Calculated properties

With r2SCAN+U, we obtain for Ba2NiCrO6 [Fm-3m] a mass density of 6.49 g/cm3 and a formation energy ΔE_cp relative to the most competing phases of 144 meV/atom.